Crystal, Symmetry, Case, Method, Remark, Result
bare Co(0001) surface, -, "N atom (bonded to H, C and N) of intact adsorbed 1,2,4-triazole, at a coverage of 1.19/nm²", RPBE ΔSCF on r2SCAN+rVV10 geometries, not checked against measurements, "core-level N 1s binding-energy shift (relative to N bonded to H, C and N in gaseous triazole, after adding the adsorbate-free surface's work function) -1.69 eV"
As on Ga's site near the interface of Al2O3 on cation-terminated In0.5Ga0.5As(001), -, "9.3 Å into the In0.5Ga0.5As from interface 2, the lower cation-terminated (001) face of In0.5Ga0.5As against Al2O3, at a site bonded to 4 As", TASK, one site in one model; the same calculation in HSE06 missed its lab check, (+2/+1) charge transition level above the VBM of In0.5Ga0.5As 0.07 eV; (+1/0) charge transition level above the VBM of In0.5Ga0.5As 0.42 eV
Pca2_1 HfO2 (111) slab in vacuum (6 cation layers), -, "P ∥ c, 1 OH⁻ (positive face) and 1 H⁺ (negative face) per 45 Å² cell, with 2 Al in place of Hf and 1 missing O, dopants in the +P face's outermost cation layer", LDA on r2SCAN+rVV10 geometries, not checked against measurements; includes a lasting rearrangement of the host; sensitive to the arrangement of H, ΔE_vac(doped) − ΔE_vac(undoped) with ΔE_vac taken as positive minus negative polar face 0.23 eV
zincblende GaP, -, "gallium-site platinum (Pt_Ga), overall spin moment 1 μB when the defect charge is 0, 0 μB when it is -1", DD-r2SCAN, the spin is unsure; a lower electronic state was found; such values missed their lab check, "energy released on relaxing charge state 0 from the equilibrium geometry of charge state -1 to its own 0.21 eV; Huang–Rhys factor for lattice relaxation after the charge-state change -1 → 0, evaluated in charge state 0 15; effective harmonic phonon energy of the q = 0 potential energy curve in the 0/-1 configuration coordinate diagram 13 meV; energy released on relaxing charge state -1 from the equilibrium geometry of charge state 0 to its own 0.18 eV; Huang–Rhys factor for lattice relaxation after the charge-state change 0 → -1, evaluated in charge state -1 13; effective harmonic phonon energy of the q = -1 potential energy curve in the 0/-1 configuration coordinate diagram 12 meV"
H_i in a-In-Si-Zn-O (In:Si:Zn = 3:1:2), -, mean across sites, HSE06 (relaxed in HSE06), "a learned potential made the glass; not checked against measurements; some of its traps are shallow in r2SCAN, and may ionise in a larger cell", reaction energy ΔE for converting the hydride to OH beside two trapped electrons in the -1 charge state -0.50 eV
a shorted capacitor of polar (Pca21) Hf0.5Zr0.5O2 (001) on Ti-ended TiN(111) and under Nb-ended NbN(111), -, "8 cation planes thick, ordered alloy, rock-salt TiN and rock-salt NbN strained to fit the film, abrupt single-domain model, polarization counted from cubic fluorite, polarized away from the top interface, at the interface that the polarization points toward", r2SCAN+rVV10, not checked against measurements; an electrode reconstructed; the film became distorted at an interface; the film reconstructed here, surface density of contacts between the film's Zr and the electrode's Ti 13.9 per nm²; smallest interatomic separation between film-side Zr and electrode-side Ti 2.88 Å; interatomic distance averaged over Zr(film)···Ti(electrode) contacts 3.37 Å
4H-SiC, -, "pair made of silicon-site boron and silicon-site magnesium (B_Si–Mg_Si), 4H polytype, charge -1, spin 1, on the quasi-cubic site of Si and the quasi-cubic site of Si, about C1 symmetry, nucleus: C with 1 B at 1.78 Å and 3 Si at 1.88 to 1.90 Å, 2.63 Å from the atom with the most spin", HSE06 hybrid DFT, the ground state is unsure, A_iso(¹³C) 29.4 MHz; dipolar ¹³C hyperfine coupling constant T (A∥ = a_iso + 2T) 4.84 MHz; Voronoi spin population of the atom 0.098 electrons; s-orbital spin population in the atom's PAW sphere 0.010 electrons; site-projected net spin of p character (PAW sphere) 0.055 electrons
CH3OH* dissociation to CH3O* + H* on PF3/Rh(111) with 3.0 PF3 species/nm², -, in-plane cell area 1.01 nm², r2SCAN+rVV10//rev-vdW-DF2, not checked against measurements; the slab's lower magnetic state isn't used, "reaction energy E_rxn, non-interacting separate adsorbates -0.20 eV"
the gas-phase ligand exchange HfF4 + GeH4 → HfHF3 + GeH3F, -, -, collision-limit rate theory on ωB97M-V//ωB97X-D3(BJ), "not checked against measurements; no saddle was found, and the real rate may be far lower", common logarithm of an upper bound on the high-pressure-limit reaction probability per collision at 100 °C -20.8; common logarithm of an upper bound on the high-pressure-limit reaction probability per collision at 200 °C -16.1; common logarithm of an upper bound on the high-pressure-limit reaction probability per collision at 300 °C -13.1; common logarithm of an upper bound on the high-pressure-limit reaction probability per collision at 400 °C -11.0
α-Al2O3, R-3c, "interstitial Ta, in its lowest form at each charge", HSE06 hybrid DFT, the supercell may bias an open shell's anisotropy; not checked against measurements, "lowest principal value of the force dipole tensor at defect charge q = +1, Fermi level at the top of the valence band (positive when it dilates the crystal) 33.8 eV; middle principal elastic dipole moment at charge +1, Fermi level at VBM (sign convention: positive expands the crystal) 33.8 eV; P_max(q = +1, E_F = E_VBM), largest eigenvalue of the elastic dipole tensor (positive = expansion) 41.5 eV"
monoclinic ZrO2(-111) hydroxylated to 4.5 bridged OH groups/nm², -, "surface Zr atom (bonded to 6 O, and to N of the adsorbate; 1.2 Å below the adsorbate-free surface's top heavy atom) beside the adsorbed product of the step O-Zr(C5H5)(NMe2)2* + O3 → O-Zr(C5H5)(NMe2)(NMeCH2-OOOH)* (earlier: ZrCp(NMe2)3 binds at O-H and loses NMe2 as HNMe2), at a coverage of 0.75/nm²", r2SCAN+rVV10, the product may have lower forms, smallest bonded Zr–O distance 2.08 Å; length of the longest zirconium–oxygen bond 2.23 Å; Zr–N bond length to the adsorbate 2.47 Å
a-Ga-Zn-O (cation ratio Ga:Zn = 1:2), -, "O atom (bonded to 4 Zn; 2.80 Å from the defect) at an O vacancy holding one H (charge +1; as H on metal; the missing O was bonded to 1 Ga and 3 Zn; nearest metals Ga at 1.9 Å, Zn at 2.0 Å, Zn at 2.5 Å, Zn at 2.6 Å and Zn at 3.5 Å)", HSE06 on r2SCAN geometries, such values missed their lab check; a learned potential made the glass, ¹⁷O quadrupolar coupling constant C_Q -1.89 MHz